Rh2AuSn2 [P4/mbm, tetragonal] was studied in DFT-r2SCAN, where its mean Bader basin volume (Rh) equals 17.2 Å³, its mean Bader basin volume (Au) equals 20.9 Å³ and its mean Bader basin volume (Sn) equals 16.3 Å³.
cobalt(II) arsenate [P21/c, monoclinic] was studied in r2SCAN+U shifted to the HSE06 gap, where its onset of direct absorption at 1 per μm equals 4.33 eV, its computed onset above band gap equals 0.74 eV, its onset of direct absorption at 10 per μm equals 5.11 eV, its direct absorption at 589 nm equals 0.00 per μm and its efficiency of an ideal solar cell 0.5 μm thick by direct absorption equals 0.0 %.
RaSiH6 [R-3m, rhombohedral] was studied in r2SCAN shifted to the HSE06 gap, where its refractive index at 589 nm (across c) equals 1.99 and its refractive index at 589 nm (along c) equals 2.06.
Within r2SCAN+U, Rb2MnF5 [P4/mmm, tetragonal] is found to have a mean Bader charge (Rb) of 0.92 e, a mean Bader charge (Mn) of 2.01 e and a mean Bader charge (F) of -0.77 e.
Within r2SCAN+rVV10, La8BiSb5 [I-4, tetragonal] is found to have a field gradient Vzz (Bi) of 12.8 ×10²¹ V/m², a field gradient's asymmetry (Bi) of 0.00, a quadrupole coupling size (Bi) of 131 MHz and a highest NQR line (Bi) of 21.8 MHz.
Ti3Co2Pt [P4/mmm, tetragonal] was studied in DFT-r2SCAN, where its volume equals 14.2 Å³/atom.
ScIrZn [Cmcm, orthorhombic] was studied in DFT-r2SCAN, where its colour CIELAB (L*) equals 76, its colour CIELAB (a*) equals 1, its colour CIELAB (b*) equals 10 and its colour CIELAB (C*) equals 10.
RbReCl6 [R-3] was studied in r2SCAN+rVV10, where its site moments (Re) equals 1.25 μB.
Within DFT-r2SCAN, Mg2NiRuAs2 [Ibam, orthorhombic] is found to have a quadrupole coupling size (Ni) of 7.64 MHz, a highest NQR line (Ni) of 4.28 MHz, a field gradient Vzz (Ru) of 1.86 ×10²¹ V/m², a field gradient's asymmetry (Ru) of 0.84, a quadrupole coupling size (Ru) of 20.7 MHz and a highest NQR line (Ru) of 5.61 MHz.
Within r2SCAN+rVV10, Hg2NbBr5 [I4mm, tetragonal] is found to have an energy of formation of -0.68 eV/atom.
Within DFT-r2SCAN, BaLa2Sc2O7 [P42/mnm, tetragonal] is found to have a mean Bader charge (Ba) of 1.55 e, a mean Bader charge (La) of 2.10 e, a mean Bader charge (Sc) of 2.06 e and a mean Bader charge (O) of -1.41 e.
Within r2SCAN+rVV10, K3AlSe3 [P21/c, monoclinic] is found to have an electron density of states mass of 0.29 m_e, an effective density of conduction states at 300 K of 3.9e+18 per cm³, a distance to the next conduction band of 0.68 eV, a hole mass of 3.3 m_e, a hole density of states mass of 5.1 m_e and an effective density of valence states at 300 K of 2.9e+20 per cm³.